Calculated properties

An Au–Mn defect pair (Au_{Si}–Mnᵢ) in Si-I (q = 0, S = 2, approx. Cs point group) was studied in HSE06 (remark: sensitive to the k-mesh), where its net unpaired spin on all gold atoms combined equals -0.12 electrons, its net unpaired spin on all manganese atoms combined equals 4.13 electrons and its net unpaired spin on all silicon atoms combined equals -0.01 electrons.